Simulation summary

According to PBEsol, a (11-20)-oriented wurtzite zinc selenide surface (space group P63mc) (7.9 Å film) has a calculated bandgap energy of 2.16 eV. When bulk ZnSe (wurtzite, P63mc) is measured, the band gap is 2.83 eV.